DFT results

Within PET-OMat-S (machine-learned potential), ceria (CeO₂) (strained +4.5% in shear between [110] and [001]) is found to have an elastic strain energy of 4.272 meV atom⁻¹ and a σ_shear of 2.207 GPa.